First-principles data

HSEsol gives CsLuHf2O6 (space group P-3m1) a calculated Eg^dir of 4.31 eV, a calculated Eg (with SOC) of 4.12 eV, a calculated density of 9.41 g/cm3 and an energy above the lowest-energy combination of other phases of 121 meV atom⁻¹.

DFT-r2SCAN gives PdY (space group Cmcm) an E_form of -0.92 eV atom⁻¹. In experiments on PdY (phase not stated), the formation enthalpy is -190 kJ/mol (298 K, high temperature calorimetry).